Calculations on a Ga atom (bonded to 4 O; 3.86 Å from the defect) at interstitial H (charge -1; as a hydroxyl; nearest metals Ga at 2.4 Å, Ga at 2.5 Å, Zn at 2.5 Å, Zn at 3.2 Å and In at 3.4 Å) in low-density amorphous InGaZnO4 (4.75 g/cm³) with r2SCAN meta-GGA (remark: not checked against measurements; a learned potential made the glass; metals trap two of the electrons, and in HSE06 such forms are almost never as stable as charge +1; includes a lasting rearrangement of the glass; without the cell's charged background, about 0.2 eV higher per unit of positive charge; with the core hole its sign may differ) yield a Ga 1s BE shift (initial state only) vs. mean Ga BE of the defect-free film of 0.50 eV and a defect-induced initial-state shift in the Ga 1s binding energy of the same atom of 0.32 eV. Calculations on a Ga atom (bonded to 4 O; 2.43 Å from the defect) at interstitial H (charge +1; as a hydroxyl; nearest metals Ga at 2.4 Å, In at 2.6 Å, In at 2.6 Å, Zn at 2.7 Å and In at 2.8 Å) in amorphous mixed oxide of indium, gallium and zinc in the atomic proportions 3:1:2 with r2SCAN meta-GGA (remark: not checked against measurements; a learned potential made the glass; without the cell's charged background, about 0.2 eV higher per unit of positive charge; with the core hole its sign may differ) yield a Ga 1s BE shift (initial state only) vs. mean Ga BE of the defect-free film of 0.38 eV and a defect-induced initial-state shift in the Ga 1s binding energy of the same atom of 0.28 eV. With r2SCAN meta-GGA, we obtain for a Ga atom (bonded to 4 O; 3.19 Å from the defect) at interstitial H (charge +1; as a hydroxyl; nearest metals Ga at 2.4 Å, Ga at 2.4 Å, Ga at 2.7 Å, Ga at 2.8 Å and Ga at 3.2 Å) in amorphous In-Ga-Zn oxide (In:Ga:Zn = 1:2:1) (remark: not checked against measurements; a learned potential made the glass; includes a lasting rearrangement of the glass; without the cell's charged background, about 0.2 eV higher per unit of positive charge; with the core hole its sign may differ) a Ga 1s BE shift (initial state only) vs. mean Ga BE of the defect-free film of -0.23 eV and a defect-induced initial-state shift in the Ga 1s binding energy of the same atom of -0.08 eV. With r2SCAN meta-GGA, we obtain for a Ga atom (neighbours O at 1.82, 1.85 and 1.88 Å; H at 1.69 Å; nearest metal In at 2.98 Å; 1.69 Å from the defect) at an O vacancy holding one H (charge -1; as H on metal; the missing O was bonded to 1 In and 2 Ga; nearest metals Ga at 1.8 Å, In at 2.1 Å, Ga at 2.7 Å, In at 3.2 Å and Zn at 3.3 Å) in amorphous In-Ga-Zn oxide (In:Ga:Zn = 2:1:1) (remark: not checked against measurements; a learned potential made the glass; it may ionize in a larger cell; metals trap two of the electrons, and in HSE06 such forms are almost never as stable as charge +1; includes a lasting rearrangement of the glass; without the cell's charged background, about 0.2 eV higher per unit of positive charge; with the core hole its sign may differ) a Ga 1s BE shift (initial state only) vs. mean Ga BE of the defect-free film of 0.51 eV and a defect-induced initial-state shift in the Ga 1s binding energy of the same atom of 0.44 eV. Calculations on a Ga atom (bonded to 4 O; to 5 O without the defect; 2.30 Å from the defect) at an O vacancy (charge 0; the missing O was bonded to 3 Ga; nearest metals Ga at 1.6 Å, Ga at 1.6 Å, Ga at 2.3 Å, Ga at 3.3 Å and Ga at 3.7 Å) in gallium zinc oxide (amorphous, 5 Ga per 1 Zn) with r2SCAN meta-GGA (remark: not checked against measurements; a learned potential made the glass; with the core hole its sign may differ) yield a Ga 1s BE shift (initial state only) vs. mean Ga BE of the defect-free film of -0.04 eV and a defect-induced initial-state shift in the Ga 1s binding energy of the same atom of 0.17 eV. Calculations on a Ga atom (bonded to 4 O; to 5 O without the defect; 3.85 Å from the defect) at an O vacancy (charge 0; the missing O was bonded to 1 In and 3 Zn; nearest metals In at 1.5 Å, Zn at 1.5 Å, Zn at 2.4 Å, Zn at 2.9 Å and In at 3.5 Å) in amorphous mixed oxide of indium, gallium and zinc in the atomic proportions 5:1:6 with r2SCAN meta-GGA (remark: not checked against measurements; a learned potential made the glass; it may ionize in a larger cell; with the core hole its sign may differ) yield a Ga 1s BE shift (initial state only) vs. mean Ga BE of the defect-free film of 0.04 eV and a defect-induced initial-state shift in the Ga 1s binding energy of the same atom of 0.00 eV. Calculations on a Ga atom (bonded to 5 O; 2.84 Å from the defect) at interstitial H (charge -1; as a hydroxyl; nearest metals Zn at 2.3 Å, Zn at 2.4 Å, Ga at 2.7 Å, Zn at 2.7 Å and Ga at 2.7 Å) in amorphous In-Ga-Zn oxide (In:Ga:Zn = 2:2:1) with r2SCAN meta-GGA (remark: not checked against measurements; a learned potential made the glass; the structure isn't a minimum in HSE06; metals trap two of the electrons, and in HSE06 such forms are almost never as stable as charge +1; without the cell's charged background, about 0.2 eV higher per unit of positive charge; with the core hole its sign may differ) yield a Ga 1s BE shift (initial state only) vs. mean Ga BE of the defect-free film of -0.03 eV and a defect-induced initial-state shift in the Ga 1s binding energy of the same atom of 0.04 eV. With r2SCAN meta-GGA, we obtain for a Ga atom (bonded to 4 O; to 5 O without the defect; 3.41 Å from the defect) at an O vacancy holding one H (charge +1; as H on metal; the missing O was bonded to 1 In and 2 Ga; nearest metals Ga at 1.7 Å, Ga at 1.9 Å, In at 2.2 Å, Ga at 3.4 Å and In at 3.4 Å) in amorphous In-Ga-Zn oxide (In:Ga:Zn = 1:4:1) (remark: not checked against measurements; a learned potential made the glass; without the cell's charged background, about 0.2 eV higher per unit of positive charge; with the core hole its sign may differ) a Ga 1s BE shift (initial state only) vs. mean Ga BE of the defect-free film of -0.17 eV and a defect-induced initial-state shift in the Ga 1s binding energy of the same atom of 0.31 eV. With r2SCAN meta-GGA, we obtain for a Ga atom (bonded to 5 O; 3.69 Å from the defect) at an O vacancy (charge +2; the missing O was bonded to 2 In and 2 Zn; nearest metals In at 2.0 Å, Zn at 2.4 Å, In at 2.7 Å, Zn at 2.8 Å and In at 3.4 Å) in amorphous mixed oxide of indium, gallium and zinc in the atomic proportions 4:1:1 (remark: not checked against measurements; a learned potential made the glass; includes a lasting rearrangement of the glass; without the cell's charged background, about 0.2 eV higher per unit of positive charge; with the core hole its sign may differ) a Ga 1s BE shift (initial state only) vs. mean Ga BE of the defect-free film of 0.63 eV and a defect-induced initial-state shift in the Ga 1s binding energy of the same atom of 0.44 eV. Calculations on a Ga atom (bonded to 5 O; to 4 O without the defect; 2.54 Å from the defect) at interstitial H (charge +1; as a hydroxyl; nearest metals Ga at 2.5 Å, Zn at 2.7 Å, In at 2.8 Å, Ga at 3.4 Å and Ga at 3.4 Å) in amorphous mixed oxide of indium, gallium and zinc in the atomic proportions 1:3:2 with r2SCAN meta-GGA (remark: not checked against measurements; a learned potential made the glass; without the cell's charged background, about 0.2 eV higher per unit of positive charge; with the core hole its sign may differ) yield a Ga 1s BE shift (initial state only) vs. mean Ga BE of the defect-free film of 0.59 eV and a defect-induced initial-state shift in the Ga 1s binding energy of the same atom of 0.32 eV. With r2SCAN meta-GGA, we obtain for a Ga atom (bonded to 6 O; 3.77 Å from the defect) at interstitial H (charge -1; as H on metal; nearest metals Ga at 1.6 Å, Ga at 2.1 Å, Ga at 2.8 Å, Ga at 2.8 Å and Ga at 3.5 Å) in a-Ga2O3 (remark: not checked against measurements; a learned potential made the glass; usually not the lowest form at this charge; without the cell's charged background, about 0.2 eV higher per unit of positive charge; with the core hole its sign may differ) a Ga 1s BE shift (initial state only) vs. mean Ga BE of the defect-free film of -0.45 eV and a defect-induced initial-state shift in the Ga 1s binding energy of the same atom of 0.05 eV. Calculations on a Ga atom (bonded to 4 O; 2.94 Å from the defect) at interstitial H (charge -1; as a hydroxyl; nearest metals Ga at 2.4 Å, In at 2.5 Å, In at 2.8 Å, Ga at 2.9 Å and Ga at 3.0 Å) in indium gallium oxide (amorphous, 1 In per 2 Ga) with r2SCAN meta-GGA (remark: not checked against measurements; a learned potential made the glass; it may ionize in a larger cell; metals trap two of the electrons, and in HSE06 such forms are almost never as stable as charge +1; without the cell's charged background, about 0.2 eV higher per unit of positive charge; with the core hole its sign may differ) yield a Ga 1s BE shift (initial state only) vs. mean Ga BE of the defect-free film of -0.05 eV and a defect-induced initial-state shift in the Ga 1s binding energy of the same atom of -0.09 eV. Calculations on a Ga atom (bonded to 4 O; 3.53 Å from the defect) at an O vacancy holding one H (charge +1; as H on metal; the missing O was bonded to 1 In and 2 Ga; nearest metals Ga at 2.0 Å, In at 2.0 Å, Ga at 2.4 Å, Ga at 3.5 Å and Zn at 3.5 Å) in amorphous mixed oxide of indium, gallium and zinc in the atomic proportions 2:3:1 with r2SCAN meta-GGA (remark: not checked against measurements; a learned potential made the glass; without the cell's charged background, about 0.2 eV higher per unit of positive charge; with the core hole its sign may differ) yield a Ga 1s BE shift (initial state only) vs. mean Ga BE of the defect-free film of -0.16 eV and a defect-induced initial-state shift in the Ga 1s binding energy of the same atom of 0.08 eV. Calculations on a Ga atom (bonded to 4 O; to 5 O without the defect; 2.35 Å from the defect) at an O vacancy holding two H (charge +2; as one H on metal and a hydroxyl; the missing O was bonded to 2 In, 1 Ga and 1 Zn; nearest metals In at 2.1 Å, Zn at 2.2 Å, In at 2.2 Å, Ga at 2.4 Å and Ga at 3.7 Å) in amorphous mixed oxide of indium, gallium and zinc in the atomic proportions 10:1:1 with r2SCAN meta-GGA (remark: not checked against measurements; a learned potential made the glass; without the cell's charged background, about 0.2 eV higher per unit of positive charge; with the core hole its sign may differ) yield a Ga 1s BE shift (initial state only) vs. mean Ga BE of the defect-free film of 0.19 eV and a defect-induced initial-state shift in the Ga 1s binding energy of the same atom of 0.31 eV. Calculations on a Ga atom (bonded to 4 O; 3.99 Å from the defect) at an O vacancy (charge +2; the missing O was bonded to 1 In and 3 Zn; nearest metals Zn at 2.2 Å, Zn at 2.6 Å, In at 2.7 Å, Zn at 2.7 Å and Zn at 3.3 Å) in amorphous mixed oxide of indium, gallium and zinc in the atomic proportions 3:1:1 with r2SCAN meta-GGA (remark: not checked against measurements; a learned potential made the glass; without the cell's charged background, about 0.2 eV higher per unit of positive charge; with the core hole its sign may differ) yield a Ga 1s BE shift (initial state only) vs. mean Ga BE of the defect-free film of -0.03 eV and a defect-induced initial-state shift in the Ga 1s binding energy of the same atom of -0.15 eV. With r2SCAN meta-GGA, we obtain for a Ga atom (bonded to 4 O; 3.62 Å from the defect) at an O vacancy holding two H (charge +2; as one H on metal and a hydroxyl; the missing O was bonded to 1 In and 3 Zn; nearest metals Zn at 2.0 Å, Zn at 2.0 Å, In at 2.1 Å, Zn at 2.4 Å and Zn at 3.6 Å) in amorphous mixed oxide of indium, gallium and zinc in the atomic proportions 1:1:2 (remark: not checked against measurements; a learned potential made the glass; without the cell's charged background, about 0.2 eV higher per unit of positive charge; with the core hole its sign may differ) a Ga 1s BE shift (initial state only) vs. mean Ga BE of the defect-free film of 0.03 eV and a defect-induced initial-state shift in the Ga 1s binding energy of the same atom of 0.23 eV.